Computed values

Formula; Space group; Case; Method; Remark; Result
CaMnWO₆; P312, no. 149; -; MACE-MPA-0 (machine-learned potential); -; "elastic tensor component C44 41.12 GPa; isotropic Poisson ratio (VRH) 0.287; longitudinal sound velocity vl (polycrystalline) 5.606 km/s; S-wave velocity of the polycrystalline material 3.062 km/s; ΘD (elastic) 432.8 K"
W₂RhAl₃; R3̄m, no. 166; -; SevenNet-0 (machine-learned potential); -; "elastic tensor component C44 75.95 GPa; isotropic Poisson ratio (VRH) 0.332; longitudinal sound velocity vl (polycrystalline) 5.395 km/s; S-wave velocity of the polycrystalline material 2.704 km/s; ΘD (elastic) 369.8 K"
SrMg₂P₂O₈; R3̄, no. 148; -; MACE-MPA-0 (machine-learned potential); -; "elastic tensor component C44 38.71 GPa; isotropic Poisson ratio (VRH) 0.216; longitudinal sound velocity vl (polycrystalline) 5.953 km/s; S-wave velocity of the polycrystalline material 3.584 km/s; ΘD (elastic) 517.8 K"
Ti₄C₃Bi; R3̄m, no. 166; -; PET-OMAD-S (machine-learned potential); -; "elastic tensor component C44 57.05 GPa; isotropic Poisson ratio (VRH) 0.286; longitudinal sound velocity vl (polycrystalline) 6.187 km/s; S-wave velocity of the polycrystalline material 3.385 km/s; ΘD (elastic) 482.1 K"
Cs₂InH₅; P4/mmm, no. 123; -; PET-OMAD-S (machine-learned potential); -; "elastic tensor component C44 16.91 GPa; isotropic Poisson ratio (VRH) 0.175; longitudinal sound velocity vl (polycrystalline) 2.915 km/s; S-wave velocity of the polycrystalline material 1.829 km/s; ΘD (elastic) 217.1 K"
L12 NbAl₃; -; -; DFT (PBEsol); -; "elastic tensor component C44 99.26 GPa; isotropic Poisson ratio (VRH) 0.274; longitudinal sound velocity vl (polycrystalline) 6.931 km/s; S-wave velocity of the polycrystalline material 3.868 km/s; ΘD (elastic) 513.1 K"
Ca₂TiBiSe₆; R3̄, no. 148; -; PET-OMat-S (machine-learned potential); -; "elastic tensor component C44 16.29 GPa; isotropic Poisson ratio (VRH) 0.355; longitudinal sound velocity vl (polycrystalline) 3.623 km/s; S-wave velocity of the polycrystalline material 1.716 km/s; ΘD (elastic) 189.7 K"
Hf₂ZrCo₃; P4/mmm, no. 123; -; MACE-MPA-0 (machine-learned potential); -; "elastic tensor component C44 38.92 GPa; isotropic Poisson ratio (VRH) 0.360; longitudinal sound velocity vl (polycrystalline) 4.196 km/s; S-wave velocity of the polycrystalline material 1.963 km/s; ΘD (elastic) 262.1 K"
LiOH; R3m, no. 160; -; SevenNet-l3i5 (machine-learned potential); -; "elastic tensor component C44 19.77 GPa; isotropic Poisson ratio (VRH) 0.260; longitudinal sound velocity vl (polycrystalline) 7.047 km/s; S-wave velocity of the polycrystalline material 4.015 km/s; ΘD (elastic) 659.0 K"
FeCo₃Pd₃; R3m, no. 160; -; EAM (force field); -; "elastic tensor component C44 52.46 GPa; isotropic Poisson ratio (VRH) 0.352; longitudinal sound velocity vl (polycrystalline) 5.064 km/s; S-wave velocity of the polycrystalline material 2.420 km/s; ΘD (elastic) 344.6 K"
MoMnAs; P4/nmm, no. 129; -; PET-OMat-S (machine-learned potential); not the ground state; "elastic tensor component C44 1.73 GPa; isotropic Poisson ratio (VRH) 0.451"
In5BAs4Sb2; P3m1; -; DFT (PBEsol); -; "elastic tensor component C44 20.74 GPa; isotropic Poisson ratio (VRH) 0.377; Vickers hardness (empirical model) 2.131 GPa; longitudinal sound velocity vl (polycrystalline) 3.578 km/s; S-wave velocity of the polycrystalline material 1.588 km/s; ΘD (elastic) 175.9 K"
Ti₂CoVSi₂; R3m, no. 160; -; SevenNet-0 (machine-learned potential); -; "elastic tensor component C44 47.00 GPa; isotropic Poisson ratio (VRH) 0.364; longitudinal sound velocity vl (polycrystalline) 6.459 km/s; S-wave velocity of the polycrystalline material 2.991 km/s; ΘD (elastic) 414.2 K"
anti-Ruddlesden-Popper Sr₄Sb₂O; -; -; MACE-MPA-0 (machine-learned potential); -; "elastic tensor component C44 22.06 GPa; isotropic Poisson ratio (VRH) 0.234; longitudinal sound velocity vl (polycrystalline) 4.049 km/s; S-wave velocity of the polycrystalline material 2.386 km/s; ΘD (elastic) 250.7 K"
Fe₂Co₄AlZn; P4/nmm, no. 129; -; SevenNet-l3i5 (machine-learned potential); -; "elastic tensor component C44 102.9 GPa; isotropic Poisson ratio (VRH) 0.368; longitudinal sound velocity vl (polycrystalline) 5.557 km/s; S-wave velocity of the polycrystalline material 2.536 km/s; ΘD (elastic) 374.2 K"
BaLaBiZrO6; R3; -; SevenNet-0 (machine-learned potential); -; "elastic tensor component C44 23.77 GPa; isotropic Poisson ratio (VRH) 0.334; longitudinal sound velocity vl (polycrystalline) 4.114 km/s; S-wave velocity of the polycrystalline material 2.054 km/s; ΘD (elastic) 265.1 K"
ZrVN₂; P3m1, no. 156; -; PET-OMat-S (machine-learned potential); -; "elastic tensor component C44 153.3 GPa; isotropic Poisson ratio (VRH) 0.282; longitudinal sound velocity vl (polycrystalline) 7.601 km/s; S-wave velocity of the polycrystalline material 4.188 km/s; ΘD (elastic) 634.4 K"
Ti₃Nb₃Au₂; R32, no. 155; -; PET-OMat-S (machine-learned potential); -; "elastic tensor component C44 86.73 GPa; isotropic Poisson ratio (VRH) 0.310; longitudinal sound velocity vl (polycrystalline) 5.007 km/s; S-wave velocity of the polycrystalline material 2.629 km/s; ΘD (elastic) 338.1 K"
ZrNi₂Sb; P6₃/mmc, no. 194; -; PET-OMat-S (machine-learned potential); -; "elastic tensor component C44 74.72 GPa; isotropic Poisson ratio (VRH) 0.316; longitudinal sound velocity vl (polycrystalline) 5.152 km/s; S-wave velocity of the polycrystalline material 2.672 km/s; ΘD (elastic) 352.7 K"
ordered Mg₀.₂₅Cd₀.₂₅Zn₀.₅S; R3m, no. 160; -; PET-OMAD-S (machine-learned potential); -; "elastic tensor component C44 19.76 GPa; isotropic Poisson ratio (VRH) 0.342; longitudinal sound velocity vl (polycrystalline) 4.997 km/s; S-wave velocity of the polycrystalline material 2.450 km/s; ΘD (elastic) 295.2 K"
NbCr₆Ge₆; P6/mmm, no. 191; -; PET-OMat-S (machine-learned potential); -; "elastic tensor component C44 100.5 GPa; isotropic Poisson ratio (VRH) 0.252; longitudinal sound velocity vl (polycrystalline) 6.199 km/s; S-wave velocity of the polycrystalline material 3.569 km/s; ΘD (elastic) 491.4 K"
SrRhCl₆; R3̄m, no. 166; -; SevenNet-0 (machine-learned potential); -; "elastic tensor component C44 9.41 GPa; isotropic Poisson ratio (VRH) 0.323; longitudinal sound velocity vl (polycrystalline) 2.717 km/s; S-wave velocity of the polycrystalline material 1.388 km/s; ΘD (elastic) 150.1 K"
ordered Cs₀.₅Rb₀.₅CaAs; P4mm, no. 99; -; PET-OMat-S (machine-learned potential); -; "elastic tensor component C44 6.28 GPa; isotropic Poisson ratio (VRH) 0.277; longitudinal sound velocity vl (polycrystalline) 3.175 km/s; S-wave velocity of the polycrystalline material 1.765 km/s; ΘD (elastic) 175.7 K"
LiNaSO₄; I4̄, no. 82; -; MACE-MPA-0 (machine-learned potential); -; "elastic tensor component C44 14.50 GPa; isotropic Poisson ratio (VRH) 0.337; longitudinal sound velocity vl (polycrystalline) 5.117 km/s; S-wave velocity of the polycrystalline material 2.538 km/s; ΘD (elastic) 350.5 K"
AgPd₂Zn; Fm3̄m, no. 225; starting from the Fm-3m structure; r2SCAN meta-GGA; -; "elastic tensor component C44 58.92 GPa; isotropic Poisson ratio (VRH) 0.417"
Zr₂TiCN₂; P3m1, no. 156; -; PET-OMAD-S (machine-learned potential); -; "elastic tensor component C44 182.5 GPa; isotropic Poisson ratio (VRH) 0.231; longitudinal sound velocity vl (polycrystalline) 8.152 km/s; S-wave velocity of the polycrystalline material 4.821 km/s; ΘD (elastic) 709.8 K"
Mo₂Al₃; I4/mmm, no. 139; -; DFT (PBEsol); -; "elastic tensor component C44 100.9 GPa; isotropic Poisson ratio (VRH) 0.315"
TlNiInF6; P312; on the lattice of TlNiGaF6; CHGNet 0.3.0 (machine-learned potential); -; "elastic tensor component C44 6.04 GPa; isotropic Poisson ratio (VRH) 0.407; longitudinal sound velocity vl (polycrystalline) 2.812 km/s; S-wave velocity of the polycrystalline material 1.115 km/s; ΘD (elastic) 147.3 K"
PtNi₃Cu₂; P3̄m1, no. 164; -; PET-OMat-S (machine-learned potential); -; "elastic tensor component C44 60.34 GPa; isotropic Poisson ratio (VRH) 0.318; longitudinal sound velocity vl (polycrystalline) 4.975 km/s; S-wave velocity of the polycrystalline material 2.571 km/s; ΘD (elastic) 374.6 K"
CaMnCl₆; R3̄, no. 148; -; r2SCAN meta-GGA; -; "elastic tensor component C44 21.13 GPa; largest single-site spin moment (m_max) 3.046 μB; isotropic Poisson ratio (VRH) 0.267; longitudinal sound velocity vl (polycrystalline) 4.159 km/s; S-wave velocity of the polycrystalline material 2.345 km/s; ΘD (elastic) 269.3 K"
ordered Mg₀.₅Cd₀.₅Se; P3̄m1, no. 164; -; MACE-MPA-0 (machine-learned potential); -; "elastic tensor component C44 12.90 GPa; isotropic Poisson ratio (VRH) 0.360; longitudinal sound velocity vl (polycrystalline) 4.022 km/s; S-wave velocity of the polycrystalline material 1.881 km/s; ΘD (elastic) 223.3 K"
CaLaZn; I4mm, no. 107; -; SevenNet-l3i5 (machine-learned potential); -; "elastic tensor component C44 11.64 GPa; isotropic Poisson ratio (VRH) 0.304; longitudinal sound velocity vl (polycrystalline) 2.854 km/s; S-wave velocity of the polycrystalline material 1.516 km/s; ΘD (elastic) 160.7 K"